DFT results

Calculations on the surface step CHCHCHC(CH)CHC* + O* → CCHCHC(CH)CHC* + OH* on the (0001) face of ruthenium with rev-vdW-DF2 (remark: this method missed its lab check) yield an activation barrier with respect to the separately adsorbed reactants of 1.54 eV.
Calculations on the reaction Mo(acac)2* + O* → Mo(acac)* + CH3C(O)2CHC(CH3)O* on Mo(321) (acac: acetylacetonate) with RPBE//rev-vdW-DF2 (remark: a much lower path may exist; only an estimate, as no saddle converged) yield an activation barrier with respect to the separately adsorbed reactants of 2.04 eV.
With RPBE//rev-vdW-DF2, we obtain for the reaction Ru(EtCp)2* + H* → Ru(EtCp)* + EtCpH* on Al-terminated RuAl(100) (EtCpH: 1-ethylcyclopentadiene) (remark: only an estimate, as no saddle converged) an activation barrier with respect to the separately adsorbed reactants of 2.72 eV.
Calculations on the reaction Al(CH₃)₃* + CuI* → Al(CH₃)₃I* + Cu* on the Al-terminated θ-CuAl₂(001) surface with r2SCAN+rVV10//rev-vdW-DF2 (remark: the same calculation in rev-vdW-DF2 missed its lab check; only an estimate, as no saddle converged; further bonds break past the saddle) yield an activation barrier with respect to the separately adsorbed reactants of 0.84 eV.
Calculations on the reaction Ni(Me-amd)* + O* → Ni* + CH3NC(CH3)(O)NCH3* on Ni(111) (Me-amd: N,N'-dimethylacetamidinate) with optB88-vdW//rev-vdW-DF2 (remark: the same calculation in rev-vdW-DF2 missed its lab check) yield an activation barrier with respect to the separately adsorbed reactants of 2.03 eV.
With RPBE//rev-vdW-DF2, we obtain for acac* + HCOOH* → Hacac* + HCOO* on Ir(211) (Hacac: acetylacetone (enol), acac: acetylacetonate) (remark: the saddle is mainly another motion than the bond's breaking) an activation barrier with respect to the separately adsorbed reactants of 0.43 eV.
With rev-vdW-DF2, we obtain for the surface step Rh(CH₂CHCH₂)₂* + O* → Rh(CH₂CHCH₂)* + CH₂CHCH₂O* on the (111) face of rhodium (remark: this method missed its lab check; only an estimate, as no saddle converged) an activation barrier with respect to the separately adsorbed reactants of 1.34 eV.
Calculations on the reaction W(N(CH3)2)2* + O* → W(CH3NCH2)(N(CH3)2)* + OH* on W(110) with r2SCAN+rVV10//rev-vdW-DF2 (remark: the same calculation in rev-vdW-DF2 missed its lab check) yield an activation barrier with respect to the separately adsorbed reactants of 1.89 eV.